PdNiCuTa (Pmm2), 2/2 superlattice
functional: DFT-PBEsol
formation energy from the elements: -0.2 eV per atom